When hexagonal NiSe [P63/mmc] is calculated with PBE, the average DOS within approximately ±0.2 eV of the Fermi level is 0.657 states/eV per atom and the avg. Fermi velocity v_F is 4.049 10⁵ m/s.